Computed values

With SCAN, we obtain for neutral V_Si (site 4 of 8) in SnGe5Si8 in Cm (42-atom simulation cell) (remark: doubtful: the moment doesn't fit the electron count, so bands are partly filled on this k-mesh) a net spin magnetisation per cell of 0.500 Bohr magnetons and a maximum site-projected spin moment of 0.178 Bohr magnetons. Calculations on neutral Ge_i in Ge3SiC4 in P-6m2 (32-atom simulation cell) with PBEsol+D3 yield a net spin magnetisation per cell of 0.000 Bohr magnetons and a maximum site-projected spin moment of 0.000 Bohr magnetons. Calculations on a neutral As vacancy in B2PAs in Cm (under +1.2% of biaxial strain in the (10-10) plane ({211} on the underlying cubic axes), 36-atom cell) with PBEsol yield a net spin magnetisation per cell of 0.990 Bohr magnetons and a maximum site-projected spin moment of 0.089 Bohr magnetons. With r²SCAN+D3(BJ)-ATM, we obtain for a neutral Cd vacancy (site 4 of 4) in Cd4Zn4SSe7 in P3m1 (48-atom cell) (remark: doubtful) a net spin magnetisation per cell of 0.190 Bohr magnetons and a maximum site-projected spin moment of 0.041 Bohr magnetons. With LDA, we obtain for neutral V_Rb in Rb2PbTe2 in Ibam (30-atom simulation cell) (remark: doubtful: the moment doesn't fit the electron count, so bands are partly filled on this k-mesh) a net spin magnetisation per cell of 0.690 Bohr magnetons and a maximum site-projected spin moment of 0.126 Bohr magnetons. Calculations on neutral Ga_As (next to 2 Al and 2 Ga) in GaAl5P4As2 in Cm (36-atom simulation cell) with r2SCAN (remark: doubtful: the moment doesn't fit the electron count, so bands are partly filled on this k-mesh) yield a net spin magnetisation per cell of 0.998 Bohr magnetons and a maximum site-projected spin moment of 0.190 Bohr magnetons. With r²SCAN+D3(BJ)-ATM, we obtain for neutral Cd_Te (site 1 of 2) in Cd4Se3Te in P3m1 (48-atom simulation cell) (remark: doubtful: the moment doesn't fit the electron count, so bands are partly filled on this k-mesh) a net spin magnetisation per cell of 1.556 Bohr magnetons and a maximum site-projected spin moment of 0.170 Bohr magnetons. Calculations on Pb substituting for Zn in chalcopyrite ZnSiP2 in I-42d (1 in 8) with TASK (remark: doubtful) yield a net spin magnetisation per cell of 0.039 Bohr magnetons. Calculations on neutral V_Si in lutetium disilicate in P2_1/c (44-atom simulation cell) with r²SCAN+D3(BJ)-ATM yield a net spin magnetisation per cell of 4 Bohr magnetons and a maximum site-projected spin moment of 0.896 Bohr magnetons. Calculations on neutral Ti_Au (13-fold site) in Ti4MnAu3 in P4/mmm (32-atom simulation cell) with PBEsol (remark: doubtful) yield a net spin magnetisation per cell of 2.013 Bohr magnetons. Calculations on H_O (site 1 of 2) in NaBaBO3 in C2/m (1 out of 24) with PBEsol yield a net spin magnetisation per cell of 1 Bohr magnetons and a maximum site-projected spin moment of 0.064 Bohr magnetons. Calculations on neutral Mn_Sb in rosiaite-type manganese(II) antimonate (27-atom simulation cell) with r²SCAN+rVV10 yield a net spin magnetisation per cell of 17 Bohr magnetons and a maximum site-projected spin moment of 4.375 Bohr magnetons. Calculations on Mg7CoGe6O21 in R-3 (middle dopant–dopant configuration) with r²SCAN+rVV10 yield a net spin magnetisation per cell of 10 Bohr magnetons and a maximum site-projected spin moment of 3.231 Bohr magnetons. With r2SCAN, we obtain for Cl_S (next to 1 Re and 2 W) in a sheet of TaWReS6 (1 out of 30) a net spin magnetisation per cell of 1 Bohr magnetons and a maximum site-projected spin moment of 0.611 Bohr magnetons. Calculations on Ru_S in beta-gallium monosulfide (1 out of 16) with rVV10 yield a net spin magnetisation per cell of 1.994 Bohr magnetons and a maximum site-projected spin moment of 1.496 Bohr magnetons. Calculations on Mo_Al in Rh2O3(II)-type aluminum(III) oxide (6.25% Mo substitution) with r2SCAN (remark: doubtful: the cell isn't fully relaxed) yield a net spin magnetisation per cell of 3 Bohr magnetons and a maximum site-projected spin moment of 1.827 Bohr magnetons. Calculations on P substituting for O in ZrGeO4 in I41/amd (1 in 24) with r2SCAN yield a net spin magnetisation per cell of 1 Bohr magnetons and a maximum site-projected spin moment of 0.386 Bohr magnetons. With PBEsol, we obtain for Re_Ti in titanium(IV) oxide-II in Pbcn (1 out of 8) a net spin magnetisation per cell of 3 Bohr magnetons and a maximum site-projected spin moment of 1.310 Bohr magnetons. With r2SCAN, we obtain for Ni_Zn in chalcopyrite zinc silicon diarsenide (1 out of 8) (remark: doubtful: the moment doesn't fit the electron count, so bands are partly filled on this k-mesh) a net spin magnetisation per cell of 1.767 Bohr magnetons and a maximum site-projected spin moment of 0.948 Bohr magnetons. With LDA, we obtain for Si_Al in Ti2AgAl3 in R-3m (1 out of 12) (remark: doubtful) a net spin magnetisation per cell of 0.001 Bohr magnetons. With LDA+U, we obtain for Zn substituting for Ti in geikielite (MgTiO3) in R-3 (1 in 8) a net spin magnetisation per cell of 2 Bohr magnetons and a maximum site-projected spin moment of 0.316 Bohr magnetons. Calculations on Mn_Cd (site 3 of 5) in Cd5Hg2S6Se in Imm2 (1 out of 10) with r²SCAN+rVV10 yield a net spin magnetisation per cell of 5 Bohr magnetons and a maximum site-projected spin moment of 4.354 Bohr magnetons. Calculations on Se_Br (5-fold site) in CsBeBr3 in C2/m (1 out of 24) with r2SCAN yield a net spin magnetisation per cell of 1 Bohr magnetons and a maximum site-projected spin moment of 0.440 Bohr magnetons. With r2SCAN, we obtain for Sb_S (next to 1 As and 3 Bi) in Bi3AsS6 in Cmc2_1 (1 out of 24) a net spin magnetisation per cell of 1 Bohr magnetons and a maximum site-projected spin moment of 0.322 Bohr magnetons. With r²SCAN+D3(BJ)-ATM, we obtain for Nb_Al in wurtzite aluminium nitride (1 out of 24) a net spin magnetisation per cell of 2 Bohr magnetons. Calculations on neutral V_Hg (site 2 of 2) in MgCd2Hg2S5 in Imm2 (30-atom simulation cell) with GAM (remark: doubtful: the moment doesn't fit the electron count, so bands are partly filled on this k-mesh) yield a net spin magnetisation per cell of 1.686 Bohr magnetons and a maximum site-projected spin moment of 0.191 Bohr magnetons. Calculations on a neutral Zn-on-Te antisite (site 2 of 3) in HgZn5S3Te3 in P3m1 (36-atom cell) with TASK (remark: doubtful: the moment doesn't fit the electron count, so bands are partly filled on this k-mesh) yield a net spin magnetisation per cell of 1.329 Bohr magnetons and a maximum site-projected spin moment of 0.164 Bohr magnetons. With r²SCAN+rVV10, we obtain for Zn_Bi in trirutile-type MgBi2O6 (1 out of 8) a net spin magnetisation per cell of 2.996 Bohr magnetons and a maximum site-projected spin moment of 0.459 Bohr magnetons. With SOGGA, we obtain for Re_Ge in germanium disulphide in I-42d (1 out of 10) a net spin magnetisation per cell of 0.999 Bohr magnetons and a maximum site-projected spin moment of 0.567 Bohr magnetons. With PBEsol, we obtain for neutral V_Ca in a sheet of CaPS3 (40-atom simulation cell) a net spin magnetisation per cell of 2 Bohr magnetons and a maximum site-projected spin moment of 0.180 Bohr magnetons. With r2SCAN, we obtain for Al_Nb (3-fold site) in hexagonal perovskite Ba5Nb4O15 (1 out of 4) a net spin magnetisation per cell of 2 Bohr magnetons and a maximum site-projected spin moment of 0.596 Bohr magnetons. With SOGGA, we obtain for neutral S_i in Li2CoGeS4 in Pc (32-atom simulation cell) a net spin magnetisation per cell of 9.999 Bohr magnetons and a maximum site-projected spin moment of 2.200 Bohr magnetons.